First-principles data

HSE06 predicts that monoclinic Ca5CrN5 in C2/m, #12 has a calculated band gap of 0.59 eV.
HSE06 gives monoclinic Nb2MoTe6 in C2/m, #12 a calculated band gap of 0.00 eV.